Computed values

cubic RbBr [Pm-3m] (+6.75% shear deformation between [001] and [110]) was studied in DFT (LDA), where its average nearest-neighbor distance ⟨d_NN⟩ equals 3.324 Å, its minimum first-shell coordination distance d_min of Br equals 3.324 Å and its longest Br–neighbour distance in the first coordination sphere equals 3.543 Å. hexagonal NbGaC2 [P63mc] (at the lattice parameters of GaVC2) was studied in DFT-PBE, where its average nearest-neighbor distance ⟨d_NN⟩ equals 1.973 Å and its mean Nb-site bond distance (CN = 4) equals 2.006 Å. monoclinic SnCdCu2O4 [C2/m] (+1.5% (001) biaxial strain, out-of-plane dimension fixed) was studied in DFT-r2SCAN, where its average nearest-neighbor distance ⟨d_NN⟩ equals 1.941 Å, its minimum first-shell coordination distance d_min of Sn equals 2.051 Å and its longest Sn–neighbour distance in the first coordination sphere equals 2.145 Å. rhombohedral GeSi11C2 [R3m] (+2.4% (0001) biaxial strain, out-of-plane dimension fixed) was studied in DFT-PBEsol, where its average nearest-neighbor distance ⟨d_NN⟩ equals 2.191 Å, its minimum first-shell coordination distance d_min of Ge equals 2.333 Å and its longest Ge–neighbour distance in the first coordination sphere equals 2.398 Å. Within DFT-PBE, orthorhombic Mo3VP4 [Pmm2] (uniaxial strain ∥ [001]: +3%, transverse dimensions constant) is found to have an average nearest-neighbor distance ⟨d_NN⟩ of 2.455 Å, a minimum first-shell coordination distance d_min of P of 2.439 Å and a longest P–neighbour distance in the first coordination sphere of 2.509 Å. trigonal AlGa2N3 [P3m1] (+6.75% shear deformation between [1-100] and [0001]) was studied in DFT-PBE, where its average nearest-neighbor distance ⟨d_NN⟩ equals 1.922 Å, its minimum first-shell coordination distance d_min of Ga equals 1.940 Å and its longest Ga–neighbour distance in the first coordination sphere equals 1.984 Å. Within DFT-PBEsol, monoclinic TiHfGeSi3 [C2] (uniaxial strain ∥ [100]: +1%, transverse dimensions constant) is found to have an average nearest-neighbor distance ⟨d_NN⟩ of 2.602 Å, a minimum first-shell coordination distance d_min of Ge of 2.597 Å and a longest Ge–neighbour distance in the first coordination sphere of 3.314 Å. Within DFT-r2SCAN, orthorhombic Al12Mo2NbTa [Pmmm] (+3% (001) biaxial strain, out-of-plane dimension fixed) is found to have an average nearest-neighbor distance ⟨d_NN⟩ of 2.760 Å, a minimum first-shell coordination distance d_min of Mo of 2.694 Å and a longest Mo–neighbour distance in the first coordination sphere of 2.918 Å. Within rev-vdW-DF2, monoclinic CuMg2GeO4 [Cm] (uniaxial strain ∥ [001]: +1.5%, transverse dimensions constant) is found to have an average nearest-neighbor distance ⟨d_NN⟩ of 2.029 Å, a minimum first-shell coordination distance d_min of Mg of 2.023 Å and a longest Mg–neighbour distance in the first coordination sphere of 2.160 Å. Within DFT-PBE, orthorhombic Ta3ZrSi2 [Pmc21] (+3% (001) biaxial strain, out-of-plane dimension fixed) is found to have an average nearest-neighbor distance ⟨d_NN⟩ of 2.675 Å, a minimum first-shell coordination distance d_min of Zr of 2.775 Å and a longest Zr–neighbour distance in the first coordination sphere of 3.487 Å. Within PBE+D3(BJ), monoclinic In8Te2Se3S3 [Pm] (+1.5% (001) biaxial strain, out-of-plane dimension fixed) is found to have an average nearest-neighbor distance ⟨d_NN⟩ of 2.629 Å, a minimum first-shell coordination distance d_min of S of 2.542 Å and a longest S–neighbour distance in the first coordination sphere of 2.588 Å. Mg3CdTe4 [P-43m] (+1.12% shear strain between [001] and [110]) was studied in DFT-PBE, where its average nearest-neighbor distance ⟨d_NN⟩ equals 2.820 Å, its minimum first-shell coordination distance d_min of Cd equals 2.865 Å and its longest Cd–neighbour distance in the first coordination sphere equals 2.871 Å. Within DFT-PBEsol, monoclinic NbLiO3 [C2/m] (uniaxial strain ∥ [010]: +1.6%, transverse dimensions constant) is found to have an average nearest-neighbor distance ⟨d_NN⟩ of 1.965 Å, a minimum first-shell coordination distance d_min of Li of 2.024 Å and a longest Li–neighbour distance in the first coordination sphere of 2.089 Å. Within DFT-PBE, monoclinic GaK3Se3 [P21/c] (-4.5% (010) biaxial strain, out-of-plane dimension fixed) is found to have an average nearest-neighbor distance ⟨d_NN⟩ of 2.736 Å, a minimum first-shell coordination distance d_min of K of 3.118 Å and a longest K–neighbour distance in the first coordination sphere of 4.188 Å. An ultrathin sheet of MoTe2 was studied in DFT-PBEsol, where its average nearest-neighbor distance ⟨d_NN⟩ equals 2.701 Å, its out-of-plane distance between the outermost atoms equals 3.603 Å, its lattice parameter along the a axis equals 3.485 Å and its mean Te-site bond distance (CN = 3) equals 2.701 Å. trigonal ScLaO3 [P3m1] (at the lattice parameters of LaLuO3) was studied in DFT-PBEsol (remark: doubtful), where its average nearest-neighbor distance ⟨d_NN⟩ equals 2.190 Å. Within DFT-PBEsol, Fe2Pt3Pd3 [P4mm] (on the lattice of Fe2Pt3Ni3) is found to have an average nearest-neighbor distance ⟨d_NN⟩ of 2.579 Å and a mean Pd-site bond distance (CN = 12) of 2.603 Å. rhombohedral B5N4P [R3m] (-4.5% (0001) biaxial strain, out-of-plane dimension fixed) was studied in DFT-PBE, where its average nearest-neighbor distance ⟨d_NN⟩ equals 1.569 Å, its minimum first-shell coordination distance d_min of N equals 1.514 Å and its longest N–neighbour distance in the first coordination sphere equals 1.564 Å. zinc-blende GaBi [F-43m] (-3% biaxial strain in the (110) plane, other dimensions held) was studied in DFT-PBE, where its average nearest-neighbor distance ⟨d_NN⟩ equals 2.733 Å, its minimum first-shell coordination distance d_min of Bi equals 2.733 Å and its longest Bi–neighbour distance in the first coordination sphere equals 2.745 Å. monoclinic SnSi2O6 [C2] (at the lattice parameters of GeSi2O6) was studied in DFT-PBE, where its average nearest-neighbor distance ⟨d_NN⟩ equals 1.665 Å and its mean Sn-site bond distance (CN = 4) equals 1.946 Å. monoclinic Au3KS2 [C2/m] (uniaxial strain ∥ [001]: +2.25%, transverse dimensions constant) was studied in DFT-r2SCAN, where its average nearest-neighbor distance ⟨d_NN⟩ equals 2.478 Å, its minimum first-shell coordination distance d_min of S equals 2.308 Å and its longest S–neighbour distance in the first coordination sphere equals 2.338 Å. Within DFT-PBEsol, Ta2AsP [P-6m2] (+3% uniaxial strain along [11-20], other dimensions held) is found to have an average nearest-neighbor distance ⟨d_NN⟩ of 2.552 Å, a minimum first-shell coordination distance d_min of As of 2.620 Å and a longest As–neighbour distance in the first coordination sphere of 2.632 Å. Within DFT-PBEsol, orthorhombic Sn4CuAu3 [Pmma] (uniaxial strain ∥ [001]: +3%, transverse dimensions constant) is found to have an average nearest-neighbor distance ⟨d_NN⟩ of 2.760 Å, a minimum first-shell coordination distance d_min of Cu of 2.699 Å and a longest Cu–neighbour distance in the first coordination sphere of 2.755 Å. tausonite (TiSrO3) (uniaxial strain ∥ [001]: +3%, transverse dimensions constant) was studied in DFT-PBE, where its average nearest-neighbor distance ⟨d_NN⟩ equals 2.146 Å, its minimum first-shell coordination distance d_min of Ti equals 1.971 Å and its longest Ti–neighbour distance in the first coordination sphere equals 2.030 Å. orthorhombic PbSiGe2 [Pmm2] (at the lattice parameters of SnSiGe2) was studied in DFT-PBEsol, where its average nearest-neighbor distance ⟨d_NN⟩ equals 2.475 Å and its mean Pb-site bond distance (CN = 4) equals 2.617 Å. Ga3PAs2 [Cmc21] (on the lattice of Al3PAs2) was studied in DFT-r2SCAN, where its average nearest-neighbor distance ⟨d_NN⟩ equals 2.399 Å and its mean Ga-site bond distance (CN = 4) equals 2.430 Å. Within rVV10, an ultrathin sheet of Al2Bi2As3I3 is found to have an average nearest-neighbor distance ⟨d_NN⟩ of 2.644 Å, an out-of-plane distance between the outermost atoms of 8.472 Å, a lattice parameter along the a axis of 4.067 Å, a lattice constant b of 7.134 Å and an average distance from the I site to the atoms in its nearest-neighbour shell of 2.645 Å. orthorhombic Sn2Cu3Ni3 [Pmm2] (+2.4% (001) biaxial strain, out-of-plane dimension fixed) was studied in DFT (LDA), where its average nearest-neighbor distance ⟨d_NN⟩ equals 2.569 Å, its minimum first-shell coordination distance d_min of Ni equals 2.587 Å and its longest Ni–neighbour distance in the first coordination sphere equals 2.729 Å. Within DFT-PBE, monoclinic Al2In2HgCdO8 [Pm] (-2.4% (001) biaxial strain, out-of-plane dimension fixed) is found to have an average nearest-neighbor distance ⟨d_NN⟩ of 1.994 Å, a minimum first-shell coordination distance d_min of In of 2.147 Å and a longest In–neighbour distance in the first coordination sphere of 2.214 Å. cubic K2SiF6 [Fm-3m] (+3% (001) biaxial strain, out-of-plane dimension fixed) was studied in DFT-PBE, where its average nearest-neighbor distance ⟨d_NN⟩ equals 2.003 Å, its minimum first-shell coordination distance d_min of Si equals 1.715 Å and its longest Si–neighbour distance in the first coordination sphere equals 1.721 Å. Within DFT-PBE, trigonal TiW3NbN5 [P3m1] (at the lattice parameters of NbW3CrN5) is found to have an average nearest-neighbor distance ⟨d_NN⟩ of 2.159 Å and a mean Ti-site bond distance (CN = 6) of 2.171 Å. monoclinic Sn2OF2 [C2/m] (+1.6% (100) biaxial strain, out-of-plane dimension fixed) was studied in rev-vdW-DF2, where its average nearest-neighbor distance ⟨d_NN⟩ equals 2.136 Å, its minimum first-shell coordination distance d_min of O equals 2.084 Å and its longest O–neighbour distance in the first coordination sphere equals 2.129 Å.